Simulation summary

Q: What does DFT (r2SCAN) give for tetragonal TiOF2 in P4/mmm?
A: The B0 is 145 GPa.

Q: What does vdW-DF3-opt2 give for cubic MgTaPt2 in Fm-3m?
A: The formation enthalpy is -0.61 eV/atom.

Task: estimate the DFT (PBEsol) result for orthorhombic CoGeNi2Si4 in Pmm2 (remark: doubtful: the average over energy may be far from the value at the Fermi level itself, and can even change the other way).
Answer: density of electronic states g(E) within roughly 0.2 eV on either side of the Fermi level 0.434 states/eV per atom

Task: estimate the hybrid DFT (HSE06) result for tetragonal Pd4Mg3Al in P4/mmm (P4/mmm ordered phase, 33% dissimilar pairs).
Answer: density of electronic states g(E) within roughly 0.4 eV on either side of the Fermi level 0.290 states/eV per atom